Computed values

compound; symmetry; system; method; remark; ΔE_f [eV]
trigonal La2SnI2; P-3m1, no. 164; neutral Sn vacancy defect (VSn), 35-atom host supercell, chemical potentials taken from the elemental phases; r2SCAN+D3(BJ); doubtful; 3.05
Cd2Zn5S7; R3m; neutral H interstitial, 42-atom cell, from the pure elements; PET-OMat-S (machine-learned potential); -; 1.51
monoclinic ordered InSn0.5Ge0.5Te2; P2/m, no. 10; neutral Ge vacancy defect (VGe), 32-atom host supercell, chemical potentials taken from the elemental phases; BLYP; doubtful: it includes the strain energy of another functional's geometry; -0.16
Rb3CrH6; Fm-3m; neutral Rb vacancy (12-fold site), 40-atom cell, from the pure elements; HSE06; doubtful: it includes the strain energy of another functional's geometry; 3.56
orthorhombic HfTa2WSi2; Fmm2, no. 42; neutral Hf on the W site (HfW), 36-atom host supercell, chemical potentials taken from the elemental phases; r2SCAN+SOC; doubtful: it includes the strain energy of another functional's geometry; -1.02
HfPtSe2Te2; -; neutral Pt on the Hf site (PtHf) in a sheet, 36-atom host supercell, chemical potentials taken from the elemental phases; PET-MAD-S 1.6 (machine-learned potential); -; 2.34
AgMnSnSe4; Imma; neutral Sn interstitial, 28-atom cell, from the pure elements; PBEsol; -; 0.28
tetragonal Ta5GaSi2; I4/mcm, no. 140; neutral Ga vacancy defect (VGa), 32-atom host supercell, chemical potentials taken from the elemental phases; SCAN+rVV10; doubtful: it includes the strain energy of another functional's geometry; 4.59
rhombohedral Mg4Au3Bi; R-3m, no. 166; neutral Au vacancy defect (VAu) (7-fold site), 32-atom host supercell, chemical potentials taken from the elemental phases; PBEsol; -; 0.92
monoclinic Pb7STe6; C2/m, no. 12; neutral interstitial S (S_i), 42-atom host supercell, chemical potentials taken from the elemental phases; r2SCAN+SOC; doubtful: it includes the strain energy of another functional's geometry; 0.86
tetragonal TiRh4Zn2Ge; P4/mmm, no. 123; neutral Ti on the Rh site (TiRh), 32-atom host supercell, chemical potentials taken from the elemental phases; r2SCAN+D3(BJ); -; 1.60
orthorhombic TiCo3Al2; Cmmm, no. 65; neutral Ti on the Al site (TiAl) (site 3 of 3), 36-atom host supercell, chemical potentials taken from the elemental phases; PBEsol; -; 0.44
Sr2FeO3F; I4mm; neutral F vacancy, 28-atom cell, from the pure elements; r²SCAN; -; 6.24
rhombohedral Zr2InC; R-3m, no. 166; neutral In vacancy defect (VIn), 52-atom host supercell, chemical potentials taken from the elemental phases; HSE06; doubtful: it includes the strain energy of another functional's geometry; 2.47
monoclinic Ba2AgB2O6; C2/m, no. 12; neutral O vacancy defect (VO) (site 1 of 2), 66-atom host supercell, chemical potentials taken from the elemental phases; PBEsol; -; 3.22
trigonal TaSi2; P3_212, no. 153; neutral C interstitial defect (C_i), Ta-rich environment, 27 atoms per supercell; r²SCAN; -; 3.53
tetragonal Rb2KTeH; P4/mmm, no. 123; neutral interstitial K (K_i), 40-atom host supercell, chemical potentials taken from the elemental phases; PET-OMat-S (machine-learned potential); -; 1.63
Fe7Ni; R-3m; neutral Ni vacancy, 32-atom cell, Fe-rich; OFR2; doubtful: it includes the strain energy of another functional's geometry; 2.16
triclinic CdSnO2; P1, no. 1; neutral O vacancy defect (VO) (next to 3 Cd and 1 Sn), 24-atom host supercell, chemical potentials taken from the elemental phases; HSE06+D3(BJ); doubtful: it includes the strain energy of another functional's geometry; 3.64
orthorhombic ordered TiSi0.5Ge1.5; C222, no. 21; neutral Si vacancy defect (VSi), 36-atom host supercell, chemical potentials taken from the elemental phases; r²SCAN; -; 1.82
orthorhombic ordered CdS0.875Se0.125; Pmm2, no. 25; neutral Cd vacancy defect (VCd) (site 5 of 6), 32-atom host supercell, chemical potentials taken from the elemental phases; PBEsol; -; 3.64
rhombohedral AlBN2; R3m, no. 160; neutral B on the Al site (BAl), 52-atom host supercell, chemical potentials taken from the elemental phases; optPBE-vdW; -; 0.25
triclinic GaAl2PSb2; P1, no. 1; neutral P on the Sb site (PSb) (site 2 of 4), 24-atom host supercell, chemical potentials taken from the elemental phases; WC; doubtful: it includes the strain energy of another functional's geometry; -0.73
monoclinic La3Pt2Zn4; C2/m, no. 12; neutral interstitial La (La_i), 27-atom host supercell, chemical potentials taken from the elemental phases; r²SCAN; -; 1.73
Zr6CoAs2; P31m; neutral As vacancy, 27-atom cell, from the pure elements; PBEsol; -; 4.73
orthorhombic Ti4GaC2; Cmcm, no. 63; neutral Ti vacancy defect (VTi) (14-fold site), 42-atom host supercell, chemical potentials taken from the elemental phases; MACE-MPA-0 (machine-learned potential); -; 3.49
monoclinic ordered Mg0.4Cd0.4Hg0.2Te; C2, no. 5; neutral Te vacancy defect (VTe) (next to 1 Cd, 1 Hg and 2 Mg), 30-atom host supercell, chemical potentials taken from the elemental phases; HSE06; -; 2.42
tetragonal W2Ir9Pd; P4/mmm, no. 123; neutral Pd vacancy defect (VPd), 48-atom host supercell, chemical potentials taken from the elemental phases; r²SCAN; -; 1.51
MoSeTe; P-3m1; neutral Se vacancy (site 2 of 2), 36-atom cell, from the pure elements; PET-OMat-S (machine-learned potential); doubtful: it includes the strain energy of another functional's geometry; 3.01
tetragonal Sc8Ta; I4/mmm, no. 139; neutral interstitial Sc (Sc_i), Ta-rich environment, 27 atoms per supercell; r2SCAN+SOC; doubtful: it includes the strain energy of another functional's geometry; 2.33
hexagonal GaAl2P3; P6_3mc, no. 186; neutral Ga vacancy defect (VGa), 36-atom host supercell, chemical potentials taken from the elemental phases; HSE06; doubtful: it includes the strain energy of another functional's geometry; 5.40
cubic CaAuAgIn; F-43m, no. 216; neutral Ag on the In site (AgIn), 32-atom host supercell, chemical potentials taken from the elemental phases; PBEsol; doubtful; 0.52